Calculations on the hcp/bcc Ru(0001)/Mo(110) heterointerface (written bottom/top, 12:11 surface unit cells matched, mismatch strain up to 2%, each crystal twisted by 14° from the previous one (close-packed rows)) with RPBE (remark: the same calculation in r2SCAN missed its lab check; an idealized interface) yield a work of adhesion (between the lower Ru and the upper Mo) of 4.23 J/m².

With PBEsol, we obtain for the C11b MoSi2(110) / 4 atomic planes of rock-salt TiN(001) / C11b MoSi2(110) junction (layers given from bottom to top, coincidence supercell of 6:12:6 surface cells, strain ≤ 2.5%, close-packed directions rotated by 3° then 3° from one crystal to the next) (remark: the same calculation in r2SCAN missed its lab check; an idealized interface) a work of adhesion (between the TiN and the upper MoSi2) of 1.46 J/m².

With r2SCAN, we obtain for the hcp Ti(0001) / hcp Ru(0001) junction (the lowest in energy of 3 small samples, listed from the bottom up, matched at 13:16 surface cells, strained by up to 1.1%, each crystal's close-packed rows turned from the last one's by 14°, with about 25% of the atoms exchanged at random between the two interfacial planes) (remark: this method missed its lab check; the mixing is imposed, and needn't be stable) a work of adhesion (between the lower Ti and the upper Ru, including the energy of unmixing) of 5.56 J/m².

Calculations on the bcc Nb/fcc Ir heterointerface with Nb(110) ∥ Ir(111) as the contact planes (written bottom/top, 5:6 surface unit cells matched, mismatch strain up to 0.6%, each crystal twisted by 19° from the previous one (close-packed rows)) with PBEsol (remark: the same calculation in r2SCAN missed its lab check; an idealized interface) yield a work of adhesion (between the lower Nb and the upper Ir) of 5.38 J/m².

With RPBE, we obtain for the bcc Mo(110) / Pnma Ru2Si(010) junction (listed from the bottom up, matched at 11:2 surface cells, strained by up to 0.4%, each crystal's close-packed rows turned from the last one's by 6°) (remark: the same calculation in r2SCAN missed its lab check; an idealized interface) a work of adhesion (between the lower Mo and the upper Ru2Si) of 3.85 J/m².

Calculations on the fcc Cu(111) / 4 atomic planes of fcc Rh(111) / fcc Cu(111) junction (ordered from bottom to top, strained by ≤ 3.9%, parallel close-packed rows, top and bottom leads aligned) with RPBE (remark: the same calculation in r2SCAN missed its lab check; an idealized interface) yield a work of adhesion (between the Rh and the upper Cu) of 2.79 J/m².

With r2SCAN, we obtain for the fcc Rh(111) / 15 atomic planes of N-terminated rock-salt TiN(111) / fcc Rh(111) junction (listed from the bottom up, matched at 9:7:9 surface cells, strained by up to 1.2%, each crystal's close-packed rows turned from the last one's by 19° then 19°, the two leads twinned) (remark: this method missed its lab check; an idealized interface; it has moments that may be an artifact) a work of adhesion (between the TiN and the upper Rh) of 2.03 J/m².

With PBEsol, we obtain for the hcp Ru(0001) / Sc-terminated C15 Al2Sc(111) junction (stacking listed from the bottom, 4:1 coincidence supercell, up to 0.6% strain, close-packed rows aligned) (remark: the same calculation in r2SCAN missed its lab check; an idealized interface) a work of adhesion (between the lower Ru and the upper Al2Sc) of 4.28 J/m².